Simulation summary

crystal; symmetry; case; expt.; functional; remark; result
Mo₃HfSe₂Te₆; P3m1, No. 156; +1.2% uniaxial strain parallel to [0001]; -; r2SCAN+rVV10; -; volume 25.8 Å³/atom
indium monobismuthide; P4/nmm, No. 129; -2% uniaxial strain parallel to [110]; -; r²SCAN; doubtful: the k-mesh, or the interpolation on it, may be too coarse; "density of states within about 0.2 eV of the Fermi level 0.227 states/eV per atom; mean Fermi velocity 6.057 10⁵ m/s"
lead molybdenum oxide; I4₁/amd, No. 141; -; PbMoO4 (I41/a): Debye temperature 190 K (from elastic constants); r²SCAN; -; elastic Debye temperature 224.4 K
InRhFeHf; P4₂/mmc, No. 131; -; -; GGA-PBEsol; -; theoretical band gap 0.00 eV
Sc5RhAg4; P4/mmm; -; -; TM; doubtful: it includes the strain energy of another functional's geometry; formation energy -0.36 eV/atom
dry ice (carbon dioxide); -; under 1.5 GPa; -; r2SCAN+D3(BJ); doubtful; hole mass (harmonic mean over directions) 3.674 m_e
CBrN; Imm2, No. 44; -; -; r2SCAN+D3(BJ); -; volume 24.1 Å³/atom
Tl₂VF₄; I4/mmm, No. 139; under biaxial strain of -3% in the (110) plane; -; HSE; -; magnetic moment 0.43 μB/atom
Mo₅Mn₄V; P4/mmm, No. 123; -; -; r²SCAN; doubtful: a missing or small moment may come from starting with too little spin, or none; formation energy 0.24 eV/atom
Fe5Co2Ni; R3m; -; -; PET-OMat-S (machine-learned potential); -; "elastic constant C44 64.02 GPa; Poisson's ratio (Hill average) 0.312; longitudinal speed of sound in a polycrystal 5.730 km/s; transverse speed of sound in a polycrystal 2.992 km/s; elastic Debye temperature 442.5 K"
HgZn4S2Se3; R3m; -2.4% biaxial strain in the (10-10) plane, other dimensions held; -; HSE; -; "mean distance to the nearest neighbour 2.380 Å; shortest distance from Zn to its first shell of neighbours 2.304 Å; longest distance from Zn to its first shell of neighbours 2.436 Å"
Pt₂HfSSe₅; P3m1, No. 156; -; -; r2SCAN+D3(BJ); -; "lattice constant a 3.694 Å; lattice constant c 16.84 Å; density 8.310 g/cm³; mean distance to the nearest neighbour 2.537 Å"
MgAg₂SiSeTe₃; Cm, No. 8; -; -; GGA-PBEsol; -; "hole mass (harmonic mean over directions) 0.222 m_e; shear modulus (Hill average) 14.01 GPa; Young's modulus (Hill average) 38.29 GPa; Poisson's ratio (Hill average) 0.367; longitudinal speed of sound in a polycrystal 3.563 km/s"
AlTiO₃; R3̄, No. 148; under biaxial strain of +1.5% in the (0001) plane; -; r²SCAN; -; strain normal to the (0001) plane -1.107 %
Ni₂PdFe₂Mn; P4mm, No. 99; -; -; GGA-PBEsol; -; volume 11.9 Å³/atom
L12 AgPt₃; -; under uniaxial strain of +2.25% in the [111] direction, other dimensions fixed; -; PET-MAD-S 1.6 (machine-learned potential); -; "energy relative to the unstrained cell 6.577 meV/atom; uniaxial stress, positive in tension 5.737 GPa"
Mo₄Cr₂Ta₃; P3̄m1, No. 164; -; -; MACE-MPA-0 (machine-learned potential); -; "elastic constant C44 110.5 GPa; Poisson's ratio (Hill average) 0.363; longitudinal speed of sound in a polycrystal 5.664 km/s; transverse speed of sound in a polycrystal 2.627 km/s; elastic Debye temperature 352.5 K"
Pd₃Co; I4/mmm, No. 139; -; Pd3Co (phase not stated): saturation moment per atom 0.84 μB; HSE; -; magnetic moment 0.77 μB/atom
C₆H₆AlIO₂; P1̄, No. 2; -; -; HSE03; doubtful; hole mass (harmonic mean over directions) 3.874 m_e
CdAu₂GeS₃Te; Cm, No. 8; -; -; MACE-MPA-0 (machine-learned potential); -; formation energy -0.20 eV/atom
Bi₃Ba₄LiO₁₂; Im3̄m, No. 229; -; -; HSE; -; volume 15.3 Å³/atom
Ga₂Ru; Fddd, No. 70; under biaxial strain of +0.5% in the (001) plane; -; HSE; -; volume 14.1 Å³/atom
Al₅CuTi₄; P4/mmm, No. 123; -; -; r²SCAN; -; formation energy -0.42 eV/atom
In₃Pt; I4/mmm, No. 139; -; -; BLYP; -; "density of states within about 0.2 eV of the Fermi level 0.468 states/eV per atom; mean Fermi velocity 8.022 10⁵ m/s"
GaAlBAs2P; P21; -; -; r²SCAN; -; volume 18.8 Å³/atom
Mo3S4Se2; Cm; +3% biaxial strain in the (001) plane, other dimensions held; -; r2SCAN+D3(BJ); -; "hole mass (harmonic mean over directions) 0.762 m_e; energy relative to the unstrained cell 15.60 meV/atom; mean in-plane stress, positive in tension 4.369 GPa"
CdAu₆; R3̄, No. 148; at the lattice parameters of Au₆Ga; -; GGA-PBEsol; -; density of states within about 0.2 eV of the Fermi level 0.287 states/eV per atom
BiCa₂I; Imma, No. 74; -; -; HSE; doubtful: it includes the strain energy of another functional's geometry; energy relative to the R-3m order 34.78 meV/atom
Cu₂VGe; I4/mmm, No. 139; -1% uniaxial strain parallel to [110]; -; r²SCAN; -; "density of states within about 0.2 eV of the Fermi level 0.832 states/eV per atom; mean Fermi velocity 3.451 10⁵ m/s; energy relative to the unstrained cell 1.188 meV/atom; uniaxial stress, positive in tension -2.745 GPa"
CdMgC₂O₆; R3̄, No. 148; at the lattice parameters of MgFeC₂O₆; -; DFT-LDA; -; theoretical band gap 4.01 eV
Ta4Cu5; I4/mmm; -; -; PET-OMat-S (machine-learned potential); -; formation energy 0.14 eV/atom
Al₄Ga₃In₃P₆As₄; Cm, No. 8; -; -; PET-OMat-S (machine-learned potential); -; formation energy -0.39 eV/atom